First-principles data

Mo(111) with adsorbed SiH2OH; RPBE//rev-vdW-DF2 (remark: the same calculation in rev-vdW-DF2 missed its lab check); formation energy referenced to gas-phase H2O, SiH4 and H2: -2.58 eV